r²SCAN predicts that Ti_Si-C_i in 4H-silicon carbide (space group P6_3mc) (4H polytype, charge 0, Cs symmetry) has a bond length r(C–C) in the defect center of 1.340 Å and a total spin moment m_spin of 0 Bohr magnetons.